First-principles data

With PET-MAD-S 1.6 (machine-learned potential), we obtain for the (11-20) Cr2CO surface (P-6m2, no. 187) (6.8 Å thick film) a specific surface energy of 2.4 J m⁻².

With MACE-MPA-0 (machine-learned potential), we obtain for the (11-20) GaVC2 surface (R3m, no. 160) (8.2 Å thick film) a specific surface energy of 1.7 J m⁻².